Computed values

compound & symmetry & system & theory & remark & density of states N(E) averaged over approximately E$_{F}$ ± 0.4 eV [states/eV per atom] \\
\hline
MgSc3N & P1 & O substituting for N (site 2 of 2), 1 in 6 & r2SCAN & - & 0.865 \\
Sn$_{2}$GaIn & No. 123 & Zn$_\text{In}$, 1 in 8 & LDA & doubtful: the cells may differ in a second way, such as a distortion that only some of them made, so their differences needn't come from the stated change & 0.470 \\